DFT results

Task: estimate the DFT (PBEsol) result for Al₃GaNP₃ (space group Pmm2, No. 25) (remark: without LO-TO splitting).
Answer: top optical phonon 519 cm⁻¹

Q: What does DFT (PBEsol) give for Rb4Br2IClF4 (space group Amm2)?
A: The energy of formation is -1.9 eV per atom.

Task: estimate the DFT (PBEsol) result for AuClO₂Sr₂ (space group R3̄m, No. 166).
Answer: shear modulus (Hill average) 17.86 GPa, Young's modulus (Hill average) 48.32 GPa, elastic constant C11 86.11 GPa, elastic constant C12 47.84 GPa and elastic constant C13 35.46 GPa

Task: estimate the r2SCAN meta-GGA result for MgSeTe₂Zn₂ (space group P3m1, No. 156).
Answer: mean electron mass 0.16 electron masses

Task: estimate the r2SCAN meta-GGA result for zincblende BeO ((001) in-plane biaxial strain of +1.5%).
Answer: density 2.975 g/cm³, mean distance to the nearest neighbour 1.655 Å, shortest distance from Be to its first shell of neighbours 1.655 Å, longest distance from Be to its first shell of neighbours 1.655 Å and strain normal to the (001) plane -1.317 %
Experimentally, unstrained BeO (alpha, P63mc) has a density of 3.03 g/cm³ (300 K).

Q: What does PBEsol+DMFT give for Se₂Te₂TiZr (space group P3m1, No. 156)?
A: The largest lasting moment of a d shell in the paramagnet is 0.105 μB, the largest instantaneous moment of a d shell is 1.496 μB and the mass enhancement of the quasiparticles is 1.099.

Q: What does DFT (PBEsol) give for ordered Ge₀.₁₂₅Si₀.₈₇₅ (space group Cm, No. 8)?
A: The lowest optical phonon at the zone centre (negative if imaginary) is 89.41 cm⁻¹.

Q: What does rVV10 give for SnFBr (space group C2/m)?
A: The lowest optical phonon at the zone centre (negative if imaginary) is 27.74 cm⁻¹.

Q: What does r2SCAN meta-GGA give for AlH₄Na (space group Cmcm, No. 63) (lattice parameters set to NaGaH₄ values)?
A: The static permittivity is 6.

Task: estimate the r2SCAN+rVV10 result for AuCoP (space group F4̄3m, No. 216).
Answer: volume 15 Å³ per atom

Task: estimate the PBE0 result for In₆O₁₂W (space group R3̄, No. 148) (uniaxially strained by -3.6% along [0001]).
Answer: calculated smallest direct gap 4.578 eV

Task: estimate the HSE06 hybrid DFT result for CoCuGa₂Ni (space group P3m1, No. 156).
Answer: density of states within about 0.2 eV of the Fermi level 0.403 states/eV per atom, shear modulus (Hill average) 50.31 GPa, Young's modulus (Hill average) 135.1 GPa, elastic constant C11 227.4 GPa, elastic constant C12 123.7 GPa and elastic constant C13 77.66 GPa